Calculated properties

Within PBEsol on r²SCAN geometries, vacancy-mediated vanadium diffusion in TaN (space group P-62m) (on Ta's site, paired with a vacancy of Ta) (remark: not checked against measurements; may not be converged with the cell's size) is found to have a solute–vacancy binding enthalpy at 0 K (positive when the pair is bound) of -0.01 eV.